DFT results

La$_2$RhPtP$_2$ [No. 187] by r²SCAN → imaginary part of the interband dielectric function at 3 eV 12, imaginary part of the interband dielectric function at 5 eV 7.9
EuCu$_4$P$_3$ [No. 123] by r²SCAN → imaginary part of the interband dielectric function at 0.5 eV 29, imaginary part of the interband dielectric function at 0.75 eV 29, imaginary part of the interband dielectric function at 1 eV 14, imaginary part of the interband dielectric function at 1.25 eV 9.1, imaginary part of the interband dielectric function at 1.5 eV 8.8, imaginary part of the interband dielectric function at 2 eV 8.8
Sc$_4$MgHf [No. 123] by r²SCAN → imaginary part of the interband dielectric function at 3 eV 9.3, imaginary part of the interband dielectric function at 5 eV 5.1
LaMgAg$_2$Al$_2$ [No. 164] by r²SCAN → imaginary part of the interband dielectric function at 0.5 eV 55, imaginary part of the interband dielectric function at 0.75 eV 43, imaginary part of the interband dielectric function at 1 eV 31, imaginary part of the interband dielectric function at 1.25 eV 20, imaginary part of the interband dielectric function at 1.5 eV 17, imaginary part of the interband dielectric function at 2 eV 14
MnFe [No. 123] by r²SCAN → imaginary part of the interband dielectric function at 0.5 eV 23, imaginary part of the interband dielectric function at 0.75 eV 30, imaginary part of the interband dielectric function at 1 eV 30, imaginary part of the interband dielectric function at 1.25 eV 28, imaginary part of the interband dielectric function at 1.5 eV 28, imaginary part of the interband dielectric function at 2 eV 29
CaPt5As [P4/mmm] by r²SCAN → imaginary part of the interband dielectric function at 3 eV 15, imaginary part of the interband dielectric function at 5 eV 7.3
Ba5Se4Br [Immm] by r²SCAN+rVV10 → imaginary part of the interband dielectric function at 0.5 eV 0.55, imaginary part of the interband dielectric function at 0.75 eV 0.22, imaginary part of the interband dielectric function at 1 eV 0.12, imaginary part of the interband dielectric function at 1.25 eV 0.07, imaginary part of the interband dielectric function at 1.5 eV 0.04, imaginary part of the interband dielectric function at 2 eV 0.03
YPt4Ag [F-43m] by r²SCAN → imaginary part of the interband dielectric function at 0.5 eV 44, imaginary part of the interband dielectric function at 0.75 eV 41, imaginary part of the interband dielectric function at 1 eV 43, imaginary part of the interband dielectric function at 1.25 eV 38, imaginary part of the interband dielectric function at 1.5 eV 29, imaginary part of the interband dielectric function at 2 eV 19
Sr$_3$Rh$_2$Sn$_7$ [No. 65] by r²SCAN → imaginary part of the interband dielectric function at 3 eV 13, imaginary part of the interband dielectric function at 5 eV 6.4
SrBi [C2/m] by r²SCAN+rVV10 → imaginary part of the interband dielectric function at 0.5 eV 4.9, imaginary part of the interband dielectric function at 0.75 eV 4.6, imaginary part of the interband dielectric function at 1 eV 5.9, imaginary part of the interband dielectric function at 1.25 eV 6.1, imaginary part of the interband dielectric function at 1.5 eV 5.5, imaginary part of the interband dielectric function at 2 eV 11
YAu2Ga2 [I4/mmm] by r²SCAN → imaginary part of the interband dielectric function at 0.5 eV 59, imaginary part of the interband dielectric function at 0.75 eV 30, imaginary part of the interband dielectric function at 1 eV 18, imaginary part of the interband dielectric function at 1.25 eV 16, imaginary part of the interband dielectric function at 1.5 eV 14, imaginary part of the interband dielectric function at 2 eV 15
ZrNbAg$_2$Ge$_4$ [No. 99] by r²SCAN → imaginary part of the interband dielectric function at 3 eV 15, imaginary part of the interband dielectric function at 5 eV 13
Mg$_5$Ag$_2$ [No. 72] by r²SCAN → imaginary part of the interband dielectric function at 3 eV 4.5, imaginary part of the interband dielectric function at 5 eV 1.0
ScIr3Ge7 [R-3c] by r²SCAN → imaginary part of the interband dielectric function at 3 eV 22, imaginary part of the interband dielectric function at 5 eV 15
ScNi$_9$Ge$_2$ [No. 123] by r²SCAN → imaginary part of the interband dielectric function at 3 eV 12, imaginary part of the interband dielectric function at 5 eV 8.9
Sr$_2$Au$_2$Sn$_3$ [No. 63] by r²SCAN → imaginary part of the interband dielectric function at 0.5 eV 25, imaginary part of the interband dielectric function at 0.75 eV 23, imaginary part of the interband dielectric function at 1 eV 19, imaginary part of the interband dielectric function at 1.25 eV 16, imaginary part of the interband dielectric function at 1.5 eV 20, imaginary part of the interband dielectric function at 2 eV 21
Ni$_6$AgAl [No. 123] by r²SCAN → imaginary part of the interband dielectric function at 0.5 eV 85, imaginary part of the interband dielectric function at 0.75 eV 68, imaginary part of the interband dielectric function at 1 eV 46, imaginary part of the interband dielectric function at 1.25 eV 30, imaginary part of the interband dielectric function at 1.5 eV 24, imaginary part of the interband dielectric function at 2 eV 18
Li$_6$Tl$_3$In [No. 11] by r²SCAN → imaginary part of the interband dielectric function at 0.5 eV 104, imaginary part of the interband dielectric function at 0.75 eV 80, imaginary part of the interband dielectric function at 1 eV 53, imaginary part of the interband dielectric function at 1.25 eV 39, imaginary part of the interband dielectric function at 1.5 eV 35, imaginary part of the interband dielectric function at 2 eV 17
Ba5AuZn4 [P4/mmm] by r²SCAN → imaginary part of the interband dielectric function at 0.5 eV 40, imaginary part of the interband dielectric function at 0.75 eV 23, imaginary part of the interband dielectric function at 1 eV 21, imaginary part of the interband dielectric function at 1.25 eV 16, imaginary part of the interband dielectric function at 1.5 eV 11, imaginary part of the interband dielectric function at 2 eV 11
MnPd$_6$Sn [No. 123] by r²SCAN → imaginary part of the interband dielectric function at 3 eV 13, imaginary part of the interband dielectric function at 5 eV 6.4
AgIn$_4$Bi [No. 12] by r²SCAN → imaginary part of the interband dielectric function at 0.5 eV 160, imaginary part of the interband dielectric function at 0.75 eV 101, imaginary part of the interband dielectric function at 1 eV 75, imaginary part of the interband dielectric function at 1.25 eV 58, imaginary part of the interband dielectric function at 1.5 eV 44, imaginary part of the interband dielectric function at 2 eV 23
Sr$_2$Pd$_3$CuSn$_4$ [No. 115] by r²SCAN → imaginary part of the interband dielectric function at 3 eV 5.4, imaginary part of the interband dielectric function at 5 eV 6.5
Nb$_2$Cr$_3$Ir [No. 194] by r²SCAN → imaginary part of the interband dielectric function at 0.5 eV 114, imaginary part of the interband dielectric function at 0.75 eV 74, imaginary part of the interband dielectric function at 1 eV 53, imaginary part of the interband dielectric function at 1.25 eV 44, imaginary part of the interband dielectric function at 1.5 eV 41, imaginary part of the interband dielectric function at 2 eV 31
Mg$_5$PdPb [No. 123] by r²SCAN → imaginary part of the interband dielectric function at 0.5 eV 28, imaginary part of the interband dielectric function at 0.75 eV 33, imaginary part of the interband dielectric function at 1 eV 27, imaginary part of the interband dielectric function at 1.25 eV 21, imaginary part of the interband dielectric function at 1.5 eV 33, imaginary part of the interband dielectric function at 2 eV 36
Ca3Pt [Pnma] by r²SCAN → imaginary part of the interband dielectric function at 0.5 eV 71, imaginary part of the interband dielectric function at 0.75 eV 37, imaginary part of the interband dielectric function at 1 eV 27, imaginary part of the interband dielectric function at 1.25 eV 17, imaginary part of the interband dielectric function at 1.5 eV 15, imaginary part of the interband dielectric function at 2 eV 9.2
ZnInGaSn [No. 216] by r²SCAN → imaginary part of the interband dielectric function at 3 eV 3.6, imaginary part of the interband dielectric function at 5 eV 0.76
Rh$_4$In$_3$Sn [No. 139] by r²SCAN → imaginary part of the interband dielectric function at 3 eV 11, imaginary part of the interband dielectric function at 5 eV 8.5
ErAuSn [No. 186] by r²SCAN → imaginary part of the interband dielectric function at 0.5 eV 0.59, imaginary part of the interband dielectric function at 0.75 eV 6.0, imaginary part of the interband dielectric function at 1 eV 15, imaginary part of the interband dielectric function at 1.25 eV 16, imaginary part of the interband dielectric function at 1.5 eV 14, imaginary part of the interband dielectric function at 2 eV 29
AgZr$_6$N$_4$ [No. 63] by r²SCAN → imaginary part of the interband dielectric function at 3 eV 9.8, imaginary part of the interband dielectric function at 5 eV 6.2
InNb$_6$Te$_8$ [No. 174] by r²SCAN → imaginary part of the interband dielectric function at 0.5 eV 1.7, imaginary part of the interband dielectric function at 0.75 eV 3.9, imaginary part of the interband dielectric function at 1 eV 13, imaginary part of the interband dielectric function at 1.25 eV 13, imaginary part of the interband dielectric function at 1.5 eV 13, imaginary part of the interband dielectric function at 2 eV 17
La$_2$NiAl$_6$Si$_4$ [No. 166] by r²SCAN → imaginary part of the interband dielectric function at 3 eV 18, imaginary part of the interband dielectric function at 5 eV 9.8
V3Ru2Rh [P4/mmm] by r²SCAN → imaginary part of the interband dielectric function at 3 eV 31, imaginary part of the interband dielectric function at 5 eV 12